Computed values

Compound  Space group  System  Functional  Remark  Result
Sr2Zn6Ga3(10-10) slab  P-62m  film thickness 6.7 Å  MACE-MPA-0 (machine-learned potential)  -  surface energy σ 0.64 J m⁻²
LaPd2Ga2(100) slab  P4/nmm  film thickness 4.4 Å  GGA-PBEsol  -  work function φ 4.00 eV
ordered Hf0.25Zr0.75Se1.5Te0.5  Cm  -  DFT-LDA  -  theoretical HOMO-LUMO gap 0.000 eV
BaRhTeO6  P312  (11-20) surface, 5.2 Å film  GGA-PBEsol  -  ionization potential 5.70 eV
M-YTaO4  C2/c  (110) surface, 14.2 Å film  DFT-LDA  -  ionization potential 5.63 eV
Sr3Ga3Ge2TaO14  P321  In atom occupying a Ge lattice site (In_Ge), 1 in every 4 substituted  r2SCAN meta-GGA  -  total spin magnetic moment of the cell 1 μ_B; largest atomic spin magnetic moment 0.340 μ_B
ordered Al0.375Ga0.625P0.5As0.5  P-1  -  GGA-PBEsol  doubtful: the cell and its end members may not have kept one structure  energy of mixing ΔE_mix (reference states: Al2PAs and Ga2PAs, both in space group C2/m) 14.32 meV/atom
Nb5Au2  I4/mmm  neutral Au-site vacancy (V_Au), 35-atom host supercell, Nb-rich regime  r2SCAN meta-GGA  -  defect formation enthalpy ΔHf 1.20 eV